Task: estimate the RPBE on rescaled r²SCAN geometries result for C bound to the Ta vacancy in hexagonal tantalum(III) nitride (P-62m, hexagonal) (the lowest of the inequivalent Ta sites, C next to 1 N, host N displaced off the lattice sites, including the vacancy's formation, C taken from diamond, removed Ta referred to the pure element) (remark: not checked against measurements; a site further from the vacancy may bind it more).
Answer: heat of solution without zero-point correction 5.16 eV

Q: What does ωB97M-V with measured sublimation enthalpies give for the reaction Mo(N(CH3)2)4(g) + 24/13 SiH4(g) → Mo(s) + 24/13 SiH3N(CH3)2(g) + 24/13 HN(CH3)2(g) + 4/13 C2H6(g) + 2/13 N2(g) (remark: this method missed its lab check)?
A: The ΔH_298K for the reaction is -3.27 eV.

Task: estimate the ωB97M-V/SMD//B3LYP-D4 result for acidic Si–O hydrolysis (cluster: Si(CH3)(OH)2-OSiH3, model for: low-k SiCOH, etchant: aq. H3O⁺) (associative pathway, 4 additional explicit waters, etchant concentration 1 mol/L) (remark: this method missed its lab check; probably too high, as the hydronium must stay beside the bond).
Answer: free energy of the pre-reaction complex with respect to the isolated reactants at 25 °C 22.6 kJ/mol, Gibbs energy of the addition intermediate at 25 °C measured from the isolated reactants 81.2 kJ/mol, ΔG(TS2, Si–O cleavage + H transfer) vs. separated reactants at 25 °C 83.1 kJ/mol and free energy of the product complex with respect to the isolated reactants at 25 °C 44.2 kJ/mol

Task: estimate the r²SCAN ΔSCF on r²SCAN+rVV10 geometries result for a Cl atom (in Cl2P; bonded to P) of reacted PCl3 (split into Cl2P (on Hf and O) and Cl (on Hf)) on hydroxylated m-HfO2(-111) slab with 2.3 singly coordinated and 2.3 bridge-bonded OH groups per nm² of surface (θ = 0.76 nm⁻²) (remark: its lab check passed, but had no case like this; other products may be lower).
Answer: Cl 2p3/2 BE (vs. E_vac of the adsorbate-free surface, one-point calibration to experiment) 204.36 eV

Task: estimate the LAK on r²SCAN geometries result for an O atom (bonded to 3 In and 1 Zn; 2.64 Å from the defect) at an O vacancy holding one H (charge +1; as H on metal; the missing O was bonded to 3 In and 1 Zn; nearest metals In at 1.8 Å, In at 2.0 Å, Zn at 2.2 Å, In at 2.4 Å and In at 3.4 Å) in a-In-Zn-O (cation ratio In:Zn = 5:1) (remark: such values missed their lab check; a learned potential made the glass; includes a lasting rearrangement of the glass).
Answer: ¹⁷O quadrupolar coupling constant C_Q 1.52 MHz

Q: What does r²SCAN+rVV10 give for an O atom (bonded to H and O) of intact adsorbed H2O2 on bare Si0.5Ge0.5(100) slab with surface dimers buckled in a p(2 × 2) pattern (θ = 0.82 nm⁻²) (remark: one random arrangement of the alloy; at best metastable, as a reacted form is lower)?
A: The bond distance R(O–H) is 0.99 angstrom, the r(O-O) is 1.47 angstrom and the vertical distance above the highest heavy atom of the adsorbate-free surface is 2.2 angstrom.

Q: What does rev-vdW-DF2 give for the band of the torsion of CH3 bonded to Si (the lower in wavenumber of 2 such; one mode per cell) at the reacting site after the step SiMe3Cl → SiMe3* + Cl* on clean α-Al2O3(0001) surface (slab model with a cell area of 1.4 nm²) (remark: such values missed their lab check in r2SCAN+rVV10; other bonds also changed, which the equation doesn't show; the product may have lower forms)?
A: The ω_harm is 296 cm^-1.

Q: What does r²SCAN+rVV10 give for atomic N adsorbed on fluorinated hexagonal La2O3(0001), with 15.0 F per nm² (coverage 0.83 per nm²) (remark: one of several forms of this termination; the surface is metastable, as it has a lower form; a bond of the surface opens)?
A: The Bader charge on the adsorbate (net, positive for electron loss) is -0.57 e, the change in vacuum level on adsorption is -0.03 eV and the unsigned net spin moment of the adsorbate by Hirshfeld population analysis is 0.54 μB.